First-principles data

At the r²SCAN level, CuTa₂O₆ [#14] shows an energy of formation of -2.5 eV per atom.
At the r²SCAN level, NaSrLaZn3O6 [P1] shows an energy of formation of -2.2 eV per atom.
At the r2SCAN+rVV10 level, MgIrBi [#216] shows an energy of formation of -0.2 eV per atom.
At the r²SCAN level, Sr₂Pb [#62] shows an energy of formation of -0.7 eV per atom.